Within ωB97M-V//ωB97X-D3(BJ), the gas-phase dissociative ionization e⁻ + WO(NMe2) → WO + NMe2⁺ (rearranged) + 2 e⁻ (remark: not checked against measurements; a ground state's spin is unsure) is found to have a thermochemical threshold E_th(0 K) of 9.18 eV.
Within ωB97M-V//ωB97X-D3(BJ), the gas-phase dissociative electron attachment e⁻ + Zn(dmp)2 → Zn(dmp) + dmp⁻ (dmp: 3-dimethylaminopropyl) (remark: not checked against measurements) is found to have a thermochemical threshold E_th(0 K) of 3.35 eV.
Within r2SCAN-D4//ωB97X-D3(BJ), the gas-phase dissociative electron attachment e⁻ + Hf(NHMe)(NMe2)3 → Hf(NHMe)(NMe2)2⁻ + NMe2 (remark: not checked against measurements) is found to have a thermochemical threshold E_th(0 K) of 3.74 eV.
hmds⁻ formation by dissociative electron attachment to gas-phase AsCl2(hmds), with neutral AsCl2 as co-fragment (hmds: bis(trimethylsilyl)amido) was studied in PBE0-D3(BJ)//ωB97X-D3(BJ) (remark: not checked against measurements), where its thermochemical threshold E_th(0 K) equals 0.69 eV.
Within CCSD(T)//ωB97X-D3(BJ), the gas-phase dissociative ionization e⁻ + Ru(CO)(PMe3) → Ru(CO) + PMe3⁺ + 2 e⁻ (remark: not checked against measurements; some of this molecule's thresholds have a large triples correction; a ground state's spin is unsure) is found to have a thermochemical threshold E_th(0 K) of 9.91 eV.
the gas-phase dissociative ionization e⁻ + Mo(NtBu)(NMe2)2 → Mo(NtBu)(NMe2) + NMe2⁺ (rearranged) + 2 e⁻ was studied in PBE0-D3(BJ)//ωB97X-D3(BJ) (remark: not checked against measurements; a ground state's spin is unsure), where its thermochemical threshold E_th(0 K) equals 8.75 eV.
Within CCSD(T)//ωB97X-D3(BJ), the capture of a free electron by vapor-phase Mo(C4H6)(CO)2 with dissociation to Mo(C4H6)(CO)⁻ + CO (ligand: butadiene) (remark: not checked against measurements; a ground state's spin is unsure) is found to have a thermochemical threshold E_th(0 K) of 0.90 eV.
the gas-phase dissociative ionization e⁻ + CoCp(CO)(CNMe) → CoCp(CNMe)⁺ + CO + 2 e⁻ (CNMe: methyl isocyanide) was studied in PBE0-D3(BJ)//ωB97X-D3(BJ) (remark: not checked against measurements; the double hybrid and the other functionals disagree), where its thermochemical threshold E_th(0 K) equals 7.40 eV.
the gas-phase ion-pair formation e⁻ + Mg(iPr)2 → Mg(iPr)⁻ + iPr⁺ + e⁻ was studied in ωB97M-V//ωB97X-D3(BJ) (remark: not checked against measurements), where its thermochemical threshold E_th(0 K) equals 8.44 eV.
the gas-phase dissociative ionization e⁻ + Hf(NMe2)(OMe) → Hf(OMe) + NMe2⁺ (rearranged) + 2 e⁻ was studied in r2SCAN-D4//ωB97X-D3(BJ) (remark: not checked against measurements), where its thermochemical threshold E_th(0 K) equals 9.57 eV.
the ionizing electron–Cr(CO)4(NH3) collision producing Cr(CO)4 + NH3⁺ + 2e in the gas phase was studied in B2GP-PLYP-D3(BJ)//ωB97X-D3(BJ) (remark: not checked against measurements), where its thermochemical threshold E_th(0 K) equals 11.63 eV.
the gas-phase dissociative ionization e⁻ + Y(NHMe)3 → Y(NHMe)2⁺ + NHMe + 2 e⁻ was studied in r2SCAN-D4//ωB97X-D3(BJ) (remark: not checked against measurements), where its thermochemical threshold E_th(0 K) equals 8.77 eV.
the gas-phase dissociative ionization e⁻ + Nb(O)HEt2 → Nb(O)HEt + C2H5⁺ + 2 e⁻ was studied in r2SCAN-D4//ωB97X-D3(BJ) (remark: not checked against measurements), where its thermochemical threshold E_th(0 K) equals 10.94 eV.
the gas-phase dissociative electron attachment e⁻ + SbMe2(NHtBu) → SbMe2⁻ + NHtBu was studied in ωB97M-V//ωB97X-D3(BJ) (remark: not checked against measurements), where its thermochemical threshold E_th(0 K) equals 1.71 eV.
Within CCSD(T)//ωB97X-D3(BJ), the gas-phase ion-pair formation e⁻ + SiEt(NMe2)2 → SiEt(NMe2)⁻ + NMe2⁺ (rearranged) + e⁻ (remark: not checked against measurements) is found to have a thermochemical threshold E_th(0 K) of 8.07 eV.
the dissociative ionization channel LaCl3(thf) + e⁻ → LaCl2(thf)⁺ + Cl + 2 e⁻ in the gas phase (thf: tetrahydrofuran) was studied in B2GP-PLYP-D3(BJ)//ωB97X-D3(BJ) (remark: not checked against measurements), where its thermochemical threshold E_th(0 K) equals 10.52 eV.
the gas-phase dissociative ionization e⁻ + TeMe(OSiMe3) → TeMe + OSiMe3⁺ (rearranged) + 2 e⁻ was studied in r2SCAN-D4//ωB97X-D3(BJ) (remark: not checked against measurements), where its thermochemical threshold E_th(0 K) equals 8.72 eV.
Within r2SCAN-D4//ωB97X-D3(BJ), the gas-phase dissociative ionization e⁻ + Cu(hfac)2 → Cu(hfac) + hfac⁺ (rearranged) + 2 e⁻ (hfac: hexafluoroacetylacetonato) (remark: not checked against measurements) is found to have a thermochemical threshold E_th(0 K) of 13.71 eV.
the gas-phase dissociative electron attachment e⁻ + CuCp(OH) → CuCp⁻ + OH was studied in CCSD(T)//ωB97X-D3(BJ) (remark: not checked against measurements; a structure keeps a stray imaginary mode), where its thermochemical threshold E_th(0 K) equals 2.09 eV.
Within CCSD(T)//ωB97X-D3(BJ), the gas-phase dissociative ionization e⁻ + SeMe(OSiMe3) → SeMe + OSiMe3⁺ (rearranged) + 2 e⁻ (remark: not checked against measurements) is found to have a thermochemical threshold E_th(0 K) of 8.89 eV.
Within ωB97M-V//ωB97X-D3(BJ), the gas-phase dissociative electron attachment e⁻ + AsMe2(OSiMe3) → AsMe(OSiMe3) + CH3⁻ (remark: not checked against measurements) is found to have a thermochemical threshold E_th(0 K) of 2.67 eV.
the gas-phase dissociative ionization e⁻ + WCl5(OSiMe3) → WCl4(OSiMe3)⁺ + Cl + 2 e⁻ was studied in PBE0-D3(BJ)//ωB97X-D3(BJ) (remark: not checked against measurements), where its thermochemical threshold E_th(0 K) equals 10.00 eV.
Within r2SCAN-D4//ωB97X-D3(BJ), the gas-phase dissociative electron attachment e⁻ + La(NH2)(OEt)2 → La(NH2)(OEt) + OEt⁻ (remark: not checked against measurements) is found to have a thermochemical threshold E_th(0 K) of 2.92 eV.
the gas-phase dissociative ionization e⁻ + P(SMe)3 → P(SMe)2 + SMe⁺ (rearranged) + 2 e⁻ was studied in B2GP-PLYP-D3(BJ)//ωB97X-D3(BJ) (remark: not checked against measurements), where its thermochemical threshold E_th(0 K) equals 10.48 eV.
Within ωB97M-V//ωB97X-D3(BJ), the gas-phase dissociative electron attachment e⁻ + SiCl3(iPr-amd) → SiCl2(iPr-amd) + Cl⁻ (iPr-amd: N,N'-diisopropylacetamidinato) (remark: not checked against measurements) is found to have a thermochemical threshold E_th(0 K) of 1.02 eV.
the gas-phase dissociative electron attachment e⁻ + LaCp2H → LaCpH⁻ + Cp was studied in r2SCAN-D4//ωB97X-D3(BJ) (remark: not checked against measurements), where its thermochemical threshold E_th(0 K) equals 3.49 eV.
the gas-phase dissociative electron attachment e⁻ + BCpMe2 → BCpMe + CH3⁻ was studied in B2GP-PLYP-D3(BJ)//ωB97X-D3(BJ) (remark: not checked against measurements), where its thermochemical threshold E_th(0 K) equals 4.14 eV.
the gas-phase dissociative ionization e⁻ + Hf(iPr)(NMe2)3 → Hf(NMe2)3 + iPr⁺ + 2 e⁻ was studied in ωB97M-V//ωB97X-D3(BJ) (remark: not checked against measurements), where its thermochemical threshold E_th(0 K) equals 10.36 eV.
Within ωB97M-V//ωB97X-D3(BJ), the gas-phase dissociative electron attachment e⁻ + Ti(OMe)4(SMe2) → Ti(OMe)3(SMe2) + OCH3⁻ (remark: not checked against measurements) is found to have a thermochemical threshold E_th(0 K) of 2.29 eV.
Within CCSD(T)//ωB97X-D3(BJ), the gas-phase ion-pair formation e⁻ + Ni(MeCp)F → NiF⁻ + MeCp⁺ + e⁻ (remark: not checked against measurements; a ground state's spin is unsure; an electronic state is unsure) is found to have a thermochemical threshold E_th(0 K) of 10.66 eV.
Within CCSD(T)//ωB97X-D3(BJ), the gas-phase dissociative ionization e⁻ + Pd(O2CH)2 → Pd(O2CH)⁺ + O2CH + 2 e⁻ (remark: not checked against measurements; spin-contaminated) is found to have a thermochemical threshold E_th(0 K) of 12.64 eV.
the gas-phase ion-pair formation e⁻ + MnCp(CO)(NCMe) → Mn(CO)(NCMe)⁺ (rearranged) + Cp⁻ + e⁻ (NCMe: acetonitrile) was studied in r2SCAN-D4//ωB97X-D3(BJ) (remark: not checked against measurements; a ground state's spin is unsure), where its thermochemical threshold E_th(0 K) equals 7.25 eV.